First-principles data

## La2ScAlO6 [P4/mmm]
GGA-PBE results
mean electron effective mass: 0.63 m_e